Calculated properties

Q: What does r2SCAN meta-GGA give for CrSnO2 [R-3m]?
A: The near-Fermi-level density of states (DOS, window half-width ≈ 0.4 eV) is 0.116 states/eV per atom, the spin polarization ratio near the Fermi energy is -0.26 % and the largest local magnetic moment (spin contribution) is 2.631 μ_B.